Simulation summary

Compound; Symmetry; System; Method; Remark; Result
Bi6Se2S4Te3; Cm; -; optB88-vdW; -; calculated band gap 0.7 eV
tetragonal Au4In2SbSn; #139; -; r2SCAN+SOC; -; density of electronic states g(E) within roughly 0.4 eV on either side of the Fermi level 0.392 states/eV per atom
trigonal GeSi4Sn; #156; neutral Ge-site vacancy (next to 1 Ge and 3 Si), 36-atom cell; LDA; -; density of electronic states g(E) within roughly 0.4 eV on either side of the Fermi level 0.178 states/eV per atom
monoclinic As4Mg2Sr3; #12; -; r²SCAN; -; mean atomic volume 27 Å³/atom
orthorhombic Cd2MnPd3Ti2; #69; -; PBEsol; doubtful; heat of formation -0.2 eV/atom
AgZnGaTe3; Cm; -; MACE-MPA-0+D3(BJ) (machine-learned potential); -; compression modulus 46 GPa
monoclinic CaF4Mg; #15; neutral Cu interstitial, 24-atom cell, from the pure elements; HSE06; doubtful: it includes the strain energy of another functional's geometry; defect formation enthalpy ΔHf 5.2 eV
YNi2Zn3; P6/mmm; -; r²SCAN; -; "cell parameter a 5.088 Å; lattice parameter c 4.024 Å"
tetragonal F4O3Pu4S; #121; -; PBEsol+U; doubtful: it includes the strain energy of another functional's geometry; mixing energy relative to PuOF and PuSF in the P4/nmm structure 46.26 meV atom⁻¹
Sc4Ag2ZnGa; R-3m; (11-20) surface, 9.5 Å film; r²SCAN; -; "mean distance to the closest neighbouring atom 2.840 Å; slab thickness between the outermost nuclei 7.328 Å; smallest interatomic separation 2.762 Å"
BaSr; Fd-3m; (311) surface, 11.5 Å film; MS1; -; work function Φ 2.4 eV
orthorhombic Al4MoRu (100) surface; #65; 9.0 Å film; PET-OMat-S (machine-learned potential); -; E_surf 1.6 J m⁻²
cubic AlNiPb; #216; -; PBEsol; -; density of electronic states g(E) within roughly 0.4 eV on either side of the Fermi level 0.370 states/eV per atom
cubic AgAlLaY (110) surface; #216; 5.2 Å film; MS-PBEl; -; work function Φ 2.8 eV
triclinic Ag2Mg13; #2; -; LDA; -; density of electronic states g(E) within roughly 0.4 eV on either side of the Fermi level 0.356 states/eV per atom
tetragonal MgRh5Zn4; #123; -; HISS; -; density of electronic states g(E) within roughly 0.2 eV on either side of the Fermi level 0.327 states/eV per atom